Within PBEsol on r²SCAN geometries, vacancy-mediated Na diffusion in cubic nickel monoaluminide (NiAl) (Pm3̄m) (Ni sublattice, paired with V_Ni, rich limits at the elemental references or the onset of spontaneous vacancy formation, other compounds not considered) (remark: the same calculation in r2SCAN missed its lab check; an upper bound; diffusion in real samples may be far faster) is found to have an Ea for diffusion, equilibrium cv, Ni-rich of 3.74 eV and an Ea for diffusion, equilibrium cv, Al-rich of 2.63 eV.